First-principles data

formula & space group & case & method & remark & result \\
\hline
a single Pt adatom on Pd(111) & - & - & transition-state theory on PBEsol & the same calculation in r2SCAN+rVV10 missed its lab check on barriers & rate per path of hopping in the easiest direction (25 °C) 2e+09 s⁻¹; rate per path of hopping in the easiest direction (100 °C) 8e+09 s⁻¹; rate per path of hopping in the easiest direction (250 °C) 3.8e+10 s⁻¹; rate per path of hopping in the easiest direction (400 °C) 9e+10 s⁻¹ \\
aqueous silicon–hydrogen bond oxidation in the Si(SiH₃)₂(OH)–H cluster model of Si with peracetic acid as the oxidizing agent & - & stepwise oxidative pathway, 1 M etchant, 3 added explicit waters & r2SCAN-D4/SMD//B3LYP-D4 & this method missed its lab check & Gibbs energy of the reactant complex relative to the separated reactants (25 °C) 15.4 kJ/mol; Gibbs energy of the first transition state relative to the separated reactants (Si-O forms, 25 °C) 73.7 kJ/mol; Gibbs energy of the first intermediate relative to the separated reactants (adduct, 25 °C) 56.2 kJ/mol; Gibbs energy of the second transition state relative to the separated reactants (2 H transfers, 25 °C) 56.1 kJ/mol; Gibbs energy of the second intermediate relative to the separated reactants (adduct, 25 °C) 33.1 kJ/mol; Gibbs energy of the third transition state relative to the separated reactants (H-O forms, Si-H breaks, O-O breaks and 3 H transfers, 25 °C) 52.7 kJ/mol \\
amorphous InGaZnO4 of low density (5.24 g/cm³) & - & In atom (bonded to 6 O; 3.40 Å from the defect) at an O vacancy holding two H (charge 0; as two H on metals; the missing O was bonded to 1 In, 1 Ga and 1 Zn; nearest metals Ga at 1.7 Å, Zn at 1.8 Å, In at 2.7 Å, Zn at 2.8 Å and In at 3.5 Å) & LAK on r2SCAN geometries & such values missed their lab check, which had only other elements; a learned potential made the glass & quadrupole coupling C_Q of ¹¹⁵In 198 MHz \\
CN/Cu(111) adsorption system & - & - & RPBE//rev-vdW-DF2 & the same calculation in rev-vdW-DF2 missed its lab check & formation energy (against CH4(g), NH3(g) and H2(g)) 3.12 eV \\
Zn/Ti co-substituted wurtzite AlN with cation-site fractions of 16.7% Zn and 16.7% Ti & - & (0001) film, -1% biaxial strain, one Al₃₂Zn₈Ti₈N₄₈ SQS & r2SCAN meta-GGA & not checked against measurements & longitudinal sound speed along c at open circuit 9.34 km/s \\
the gas-phase reaction RhBr2 → RhBr + Br & - & - & CCSD(T)//PBE0-D3(BJ) & not checked against measurements; spin-orbit coupling is treated only roughly; the program warned about an electronic state & bond dissociation enthalpy at 298 K 201.4 kJ/mol \\
NaGe6As6 & C2/m & r2SCAN structure, axes b < c < a & r2SCAN + SOC & - & product ρλ of resistivity and mean free path (constant mean free path, from the conductivity's mean over directions) 37.2 ×10⁻¹⁶ Ω m² \\
gas-phase dissociative ionization e⁻ + Nb(NEt2)3 → Nb(NEt2)2 + NEt2⁺ (rearranged) + 2 e⁻ & - & - & ωB97M-V//ωB97X-D3(BJ) & not checked against measurements & thermochemical threshold energy at 0 K 8.40 eV \\
TiBr₄ on Ir(111) with one fcc-hollow O per four surface Ir atoms in a (2×2) arrangement & - & adsorbed without dissociation, 0.98/nm² & r2SCAN+rVV10 & at best metastable, as a reacted form is lower in r2SCAN+rVV10; a bond of the surface opens & shortest bond from adsorbate Ti to surface Ir 3.24 Å; shortest bond from adsorbate Br to surface Ir 2.53 Å; shortest bond from adsorbate Ti to surface O 1.71 Å; largest change in Br-Ti bond length on adsorption 0.279 Å \\
clean (101̄0) surface of AlN following HCl adsorption to a coverage of 2.2 molecules/nm² & - & cell area 0.93 nm² & r2SCAN+rVV10 & - & mean Bader charge before the modification (surface N bonded to 1 H of the added atoms) -2.42 e; mean Bader charge after the modification (surface N bonded to 1 H of the added atoms) -2.09 e; mean length of the intact back bonds to Al before the modification (surface N bonded to 1 H of the added atoms) 1.804 Å; mean length of the intact back bonds to Al after the modification (surface N bonded to 1 H of the added atoms) 1.880 Å \\
bare Mo(110) slab & - & C atom (bonded to 3 H and N, and to Mo of the surface) of intact adsorbed Ta(NMe2)5, 0.89 nm⁻² coverage & r2SCAN ΔSCF on r2SCAN+rVV10 geometries & its lab check passed, but had no case like this; partly dissociated, with a bond stretched by over 18%; at best metastable, as a reacted form is lower & core-level C 1s binding energy (from the Fermi level, calibrated to one measured line) 285.41 eV \\
one carbon atom incorporated on the aluminum sublattice of RhAl at 2.2 Å below the Al/Rh-terminated (110) face & - & C moves off-site on relaxation & RPBE on rescaled rev-vdW-DF2 geometries & the same calculation in rev-vdW-DF2 missed its lab check on pure metals; run without spin, though it may be magnetic & substitution energy (C taken from gaseous CH4 minus 2 H2, Al returned to solid Al) 5.69 eV; segregation energy (from the like site 4.3 Å deep, negative if this site is favored) -0.85 eV \\
monoclinic ZrO₂ & - & Ta_Zr, charge +1, atom: Zr with 7 O at 2.05 to 2.25 Å, 3.9 Å from the defect & PBEsol ΔSCF on r2SCAN geometries & such values missed their lab check, which had only other elements & core-level Zr 3d binding-energy shift (relative to the perfect crystal) 0.24 eV \\
α-quartz SiO2 & P3221 & C on Si's site next to interstitial O, charge -1, spin 1/2, about C1 symmetry, nucleus: C with 4 O at 1.32 to 1.42 Å, part of the defect, 2.77 Å from the atom with the most spin & r2SCAN on HSE06 geometries & this charge is never the stable one; in a test radical the isotropic part was over 25% off the all-electron value & isotropic ¹³C hyperfine coupling a -6.57 MHz; axial ¹³C hyperfine coupling b (A∥ = a + 2b) 1.17 MHz \\
Langmuir–Hinshelwood reaction PtCl₂* + H* → PtCl* + HCl* on the Si termination of PtSi(011) (axis convention b < a < c) & - & - & RPBE//rev-vdW-DF2 & the saddle is only one stage's, and another may be higher; DFT didn't follow the whole path & activation barrier from the separately adsorbed reactants 1.58 eV \\
rupture of the Si–N linkage upon HF₂⁻ attack on Si(OH)₃–N(SiH₃)₂ (a molecular model of silicon nitride) in aqueous media & - & 3 extra explicit H2O, [etchant] = 1 M, associative pathway & r2SCAN-D4/SMD//B3LYP-D4 & this method missed its lab check; ωB97M-V's Si-N barriers are far below those from measured etch rates & Gibbs energy barrier at 25 °C (largest rise from the reactants or any minimum reached first) 49.6 kJ/mol; log10 of the Eyring rate per bond in s⁻¹ (25 °C, 1 mol/L of etchant) 4.1 \\
non-crystalline In–Ga–Zn oxide with [In]:[Ga]:[Zn] = 2:1:2 & - & O atom (neighbours Zn at 1.93 Å (which has 4 O), Zn at 1.98 Å (4 O), Zn at 2.00 Å (4 O), In at 2.11 Å (5 O); 2.29 Å from the defect) at an O vacancy (charge +2; the missing O was bonded to 1 Ga and 3 Zn; nearest metals Ga at 1.8 Å, Zn at 2.0 Å, Zn at 2.2 Å, Zn at 2.7 Å and In at 3.6 Å), 1 eV broadening, energies calibrated against the measured ZnO peak & LAK with a full core hole on r2SCAN geometries & not checked against measurements; a learned potential made the glass & peak cross-section of the O K-edge absorption (1st of 2 peaks) 0.68 Mb; peak cross-section of the O K-edge absorption (2nd of 2 peaks) 1.39 Mb \\
the gas-phase dissociation SiH3Et → SiH3 + C2H5 & - & - & ωB97M-V//ωB97X-D3(BJ) & not checked against measurements & bond dissociation energy at 0 K 3.62 eV \\
H atom transfer from adsorbed CH₃CH₂CH₂CH₃ to the Al-terminated RuAl(100) surface, leaving CH₃CH₂CH₂CH₂* & - & - & RPBE//rev-vdW-DF2 & the reactant is unbound in this method, so this means little & activation barrier from the adsorbed reactant 1.74 eV \\
fluorinated monoclinic HfO2(-111), with 18.3 F per nm² & - & band of the antisymmetric Hf-F stretch of F bonded to three Hf (mixed with the Hf-F stretch of F bonded to two Hf; 3 modes per cell), simulation cell of 1.3 nm² & GGA-PBEsol & not checked against measurements; rough, from few k-points & infrared intensity (per cell, summed over both in-plane directions) 95 km/mol \\
amorphous In-Ga-Zn oxide (In:Ga:Zn = 5:1:3) & - & O atom (bonded to 3 In and 1 Zn at 1.93 to 2.28 Å) (the lower in coupling of 2 such), defect-free, quenched sample 1 & LAK on r2SCAN geometries & such values missed their lab check; a learned potential made the glass & quadrupole coupling C_Q of ¹⁷O 1.20 MHz \\
La-doped m-Hf₀.₅Zr₀.₅O₂ (P21/c), 6.25 cat% La, with 1.56% compensating O vacancies & - & coherent with the (001) plane of the polar phase at -2% biaxial strain, in its own most stable orientation, one SQS supercell (Hf₁₅Zr₁₅La₂O₆₃) & r2SCAN+rVV10 & - & density 8.112 g/cm³; effective polar phonon frequency 350 cm-1 \\
B on Se's site in free-standing monolayer 1T-PtSe2 & - & - & r2SCAN+rVV10 & depends on the cell's size; not checked against measurements & formation energy when neutral (from α-B and solid Se) 2.33 eV \\
electron-impact dissociative attachment of C₂H₅I gas forming CH₃CHI and H⁻ & - & parent molecule: iodoethane & r2SCAN-D4//ωB97X-D3(BJ) & not checked against measurements & thermochemical threshold energy at 0 K 3.25 eV \\